{"formula": "CSi", "sg": "P6₃mc", "case": "Ga on Si's site at the C core of the Frank partial of vacancy type, polytype 4H, Burgers vector b = 1/4[0001], line sense ⟨11-20⟩, fault lying in (0001), best core structure located, defects 12.3 Å apart along the core", "xc": "r2SCAN", "shortest bond length of Ga at the dislocation core in the -1 charge state [angstrom]": 1.98, "q_Löwdin(Ga) at the dislocation core, defect charge q = -1 [e]": 0.49, "distance from the dislocation core center to the most stable site, q = -1 [angstrom]": 2.5, "excess Voronoi volume of its most stable site in the clean dislocation core, for charge state -1 [%]": 10.4}